Calculated properties

r2SCAN run on YScMg4Zn2 in P-4m2, no. 115 finished: elastic shear modulus = 34.9 GPa, Young's modulus of elasticity = 86.1 GPa, Poisson's ratio (μ) = 0.23, mass per unit volume = 3.64 g/cm³, bulk modulus B = 53.8 GPa, Ranganathan–Ostoja-Starzewski anisotropy index = 1.1
r2SCAN run on BaCaSn in P6_3mc, no. 186 finished: minimum calcium–tin bond distance d_min = 3.23 Å, minimum barium–tin bond distance d_min = 3.69 Å